w-aluminum nitride, H–Zr complex (H_i–Zr_Al), charge -1, spin 1/2, about Cs symmetry, nucleus: Al with 4 N at 1.81 to 1.90 Å, 3.23 Å from the atom with the most spin, mean of 2 alike | r2SCAN on HSE06 geometries (remark: the isotropic part lacks core polarization) | isotropic ²⁷Al hyperfine coupling a 58.0 MHz | axial ²⁷Al hyperfine coupling b (A∥ = a + 2b) 2.62 MHz
α-alumina, Y–Ga complex (Y_Al–Ga_Al), charge +1, spin 1/2, about C1 symmetry, nucleus: Al with 6 O at 1.80 to 2.02 Å, 2.0 Å from the atom with the most spin | DD-PBE0 on HSE06 geometries (remark: the isotropic part lacks core polarization) | isotropic ²⁷Al hyperfine coupling a -11.6 MHz | axial ²⁷Al hyperfine coupling b (A∥ = a + 2b) 0.77 MHz